Calculated properties

| compound | system | theory | remark | result |
|---|---|---|---|---|
| free-standing (110) slab of monoclinic (P21/c) HfO2 with 8 cation layers | with 1 NH3 taken up on each face per 38 Å² cell | r²SCAN+rVV10 | not checked against measurements | surface energy per unit area (mean of both faces, relative to the crystal and free NH3 at 0 K) 1.19 J m-2; E_rel w.r.t. monoclinic P21/c bulk and NH3(g) at 0 K 352.9 meV per cation; average adsorption energy E_ads per NH3 molecule, referenced to the clean slab (negative if favourable) -1.669 eV |
| free-standing wurtzite (P6_3mc) GaN(11-20) slab with 10 cation layers | with 1 HCl taken up on each face per 29 Å² cell | PBEsol on r²SCAN+rVV10 geometries | not checked against measurements | surface energy per unit area (mean of both faces, relative to the crystal and free HCl at 0 K) 0.46 J m-2; excess energy over bulk wurtzite (space group P63mc) and isolated HCl at 0 K 82.8 meV per cation; average adsorption energy E_ads per HCl molecule, referenced to the clean slab (negative if favourable) -2.502 eV |